First-principles data

GaAl2N2As (space group No. 107); rMS-RPBEl; formation energy per atom -0.1 eV atom⁻¹
Pt2Se3 (space group No. 63); rev-vdW-DF2; formation energy per atom -0.2 eV atom⁻¹
VCsN2 (space group No. 227); PBEsol; bulk modulus B0 113 GPa
Pd5MoSi4 (space group No. 123); r2SCAN; formation energy per atom -0.2 eV atom⁻¹
GaAl2Zn3Au3Ti3 (space group No. 2), P-1 configuration, 44% heteroatomic pairs; BEEF-vdW (remark: doubtful: it includes the strain energy of another functional's geometry); formation energy per atom -0.3 eV atom⁻¹
CaGaAsO (space group P63mc), +0.75% shear strain between [0001] and [1-100]; HISS; calculated minimum direct energy gap 3.049 eV; hole effective mass (harmonic mean over directions) 0.240 mₑ; ΔE vs. the undeformed cell 0.110 meV/atom; σ_shear 0.236 GPa
CoHfSi (space group No. 62), (001) in-plane biaxial strain of +2.4%; r2SCAN; first-shell Hf bond distance (max.) 3.339 angstrom; εzz (z normal to the (001) plane) -2.038 %
NbTe2 (niobium ditelluride) (space group No. 194); rev-vdW-DF2; density of states within about 0.4 eV of the Fermi energy 0.661 states/eV per atom